Computed values

compound; symmetry; case; functional; remark; result
reaction Co(tmeda)Cl2* → CoCl2* + tmeda* on Co/Si-terminated CoSi2(110); -; tmeda: tetramethylethylenediamine; RPBE//rev-vdW-DF2; "the path may rise further; only an estimate, as no saddle converged"; "activation barrier from the adsorbed reactant 0.30 eV; energy of the transition state relative to the gas-phase reactant 0.24 eV"
Au on Ta's site in amorphous Ta4N; -; mean over sites; DFT-r2SCAN; "not checked against measurements; a learned potential made the glass"; substitution energy (against bulk Au and bulk Ta) 1.01 eV
zinc-blende SiGe; F-43m; B on Ge's site next to P on Si's site, an ordered alloy, charge 0, C3v symmetry, atom: the defect's B, with 1 P and 3 Si as neighbours; DFT-r2SCAN; -; "single-atom (Einstein) wavenumber (stiffest axis, with all other atoms held) 537 cm-1; single-atom (Einstein) wavenumber (middle axis, with all other atoms held) 537 cm-1; single-atom (Einstein) wavenumber (softest axis, with all other atoms held) 474 cm-1"
wurtzite AlN; -; silver replacing aluminum, charge 0, spin 1, about C1 symmetry, nucleus: Al with 4 N at 1.88 to 1.90 Å, 4.59 Å from the atom with the most spin; PBEsol on HSE06 geometries; the isotropic part lacks core polarization; "isotropic ²⁷Al hyperfine coupling a -5.36 MHz; axial ²⁷Al hyperfine coupling b (A∥ = a + 2b) 0.41 MHz"
exchange reaction In(C2H5)2F(g) + Zn(C2H5)2(g) → In(C2H5)3(g) + Zn(C2H5)F(g); -; -; ωB97X-D3(BJ); -; "In-F distance (reacting bond in the first reactant) 1.99 Å; In-F Mayer bond order (reacting bond in the first reactant) 0.76; Hirshfeld charge on the In in the first reactant 0.65 e; Zn-C distance (reacting bond in the second reactant) 1.96 Å; Zn-C Mayer bond order (reacting bond in the second reactant) 0.97; Hirshfeld charge on the Zn in the second reactant 0.48 e"
NbAl3; I4/mmm, tetragonal; D0₂₂ lattice strained normal to the (110) plane, in-plane lattice parameters held fixed; RPBE; -; "true tensile stress (at 1.2% tensile strain) 3.35 GPa; true tensile stress (at 3% tensile strain) 7.72 GPa; true tensile stress (at 6% tensile strain) 13.5 GPa; true tensile stress (at 9% tensile strain) 17.7 GPa; true tensile stress (at 12% tensile strain) 20.7 GPa; true tensile stress (at 15% tensile strain) 22.7 GPa"
the reaction SiH3CH3* → SiH2CH3* + H* on Ni-terminated δ-Ni2Si(100) (axes b < a < c) precovered with 2.9 PF3 per nm²; -; 1.05 nm² cell; harmonic transition-state theory on r2SCAN+rVV10//rev-vdW-DF2; "the same calculation in rev-vdW-DF2 missed its lab check on clean surfaces' barriers; it may split as it lands; the layer rearranges into a higher form than its reference, and a lower one may exist"; "log10 of the forward rate constant in s⁻¹ (200 °C) 10.8; log10 of the forward rate constant in s⁻¹ (300 °C) 11.3; log10 of the forward rate constant in s⁻¹ (400 °C) 11.6"
cubic Y2O3; Ia-3, cubic; silicon replacing yttrium adjacent to nitrogen replacing oxygen, charge -1, spin 1/2, on the Y site with 6 O at a mean 2.28 Å, about C1 symmetry, nucleus: Y with 6 O at 2.22 to 2.78 Å, 3.89 Å from the atom with the most spin; PBEsol on HSE06 geometries; this charge is never the stable one; net spin on the atom (in its Voronoi cell) 0.194 electrons
insertion reaction InF3 + SiF2 → In(SiF3)F2 in the gas phase; -; -; ωB97M-V//ωB97X-D3(BJ); -; "reaction enthalpy at 298 K -268.2 kJ/mol; Gibbs energy of reaction at 100 °C and 1 bar -208.5 kJ/mol; Gibbs energy of reaction at 200 °C and 1 bar -191.8 kJ/mol; Gibbs energy of reaction at 300 °C and 1 bar -175.1 kJ/mol; Gibbs energy of reaction at 400 °C and 1 bar -158.5 kJ/mol"
exchange reaction IrCl(CO)3(g) + Al(C2H5)3(g) → Ir(C2H5)(CO)3(g) + Al(C2H5)2Cl(g); -; -; PBE0-D3(BJ)//ωB97X-D3(BJ); not checked against measurements; reaction enthalpy at 298 K -61.4 kJ/mol
bare Cu(111); -; "reaction F* + SiMe3* → SiMe3F (ligand's removal by a reducing agent's fragment; following SiMe3F → SiMe3* + F*; the grafted Si is bonded to three Cu of the surface), 0.88 nm² cell"; transition-state theory on r2SCAN+rVV10; not checked against measurements; "log10 of the rate constant of crossing the barrier in s⁻¹ (100 °C) 2.8; log10 of the rate constant of crossing the barrier in s⁻¹ (200 °C) 5.0; log10 of the rate constant of crossing the barrier in s⁻¹ (300 °C) 6.4; log10 of the rate constant of crossing the barrier in s⁻¹ (400 °C) 7.5"
bare hexagonal La2O3(0001); -; ordered monolayer of the sulfonic acid C8H18O3S (R-SO3H → RSO3* + H*, R = octyl, H* on a surface anion), 3.74 molecules per nm², 2 per cell; optB88-vdW on rev-vdW-DF2 geometries; "this kind of calculation missed its lab check; such changes were mostly too negative; includes a rearrangement of the surface"; change in work function on coating (the step in the vacuum level, with no band bending) -0.31 eV
HfO2:Sc (Pca2₁, 6.25% cation-site substitution, 1.56% of O sites vacant for charge balance); -; (111) thin film, in-plane biaxial strain +2%, one Hf30Sc2O63 quasirandom supercell, homogeneous ferroelectric switching along the polar/spacer layer-exchange path; DFT-PBEsol; "the same calculation in r2SCAN+rVV10 missed its lab check; another path to the same state is lower; real films switch at far lower fields"; "intrinsic coercive field from the path's steepest slope (forward) 15.0 MV/cm; intrinsic coercive field from the path's steepest slope (backward) 14.4 MV/cm"
Hf-substituted R3m InGaZnO4 (In-site fraction 4%, dopant density 4.9×10²⁰ cm⁻³); -; separate Ga and Zn layers, neutral dopants (periodic supercell), pristine r2SCAN lattice, site symmetry 3m, spin-orbit coupling excluded; DFT-r2SCAN; "the same calculation in HSE06 missed its lab check; another form is close in energy, and other methods may prefer it"; "Fermi level above the valence band edge 2.540 eV; rise of the absorption edge 0.798 eV; optical effective mass of the electrons 0.359 m_e; unscreened plasma energy 1.37 eV"
H2O* + O* → 2 OH* reaction on rhodium (211) predosed to 7.5 O per nm²; -; 1.07 nm² surface supercell; harmonic transition-state theory on optB88-vdW//rev-vdW-DF2; "the same calculation in rev-vdW-DF2 missed its lab check on clean surfaces' barriers; the layer rearranges into a higher form than its reference, and a lower one may exist"; "log10 of the forward rate constant in s⁻¹ (200 °C, per site at unit coverages) 10.9; log10 of the forward rate constant in s⁻¹ (300 °C, per site at unit coverages) 11.1; log10 of the forward rate constant in s⁻¹ (400 °C, per site at unit coverages) 11.2; log10 of the backward rate constant in s⁻¹ (300 °C, per site at unit coverages) 5.6"
amorphous-Al2O3/β-Ga2O3(-201) stack; -; "O atom (bonded to 3 Ga at 1.83 to 1.93 Å; 5.0 Å from the defect's centre; 5.7 Å into the β-Ga2O3 from the interface) at an O vacancy with added 2 H (charge +2; 2.4 Å into the β-Ga2O3 from the interface) in a stack"; HSE06 ΔSCF; "atoms' shifts narrowly missed their lab check; one small model of the interface; the glass has partly ordered"; core-level O 1s binding-energy shift (relative to the same atom without the defect) 0.47 eV